Computed values

AuPO2 [R-3m]; r²SCAN (remark: doubtful: so small a gap may close between the k-points); calculated electronic band gap: 0.05 eV
Ge1 Sb2 Se2 Te2 [R-3m], biaxially strained by +1.5% in the (0001) plane; LDA; calculated electronic band gap: 0.00 eV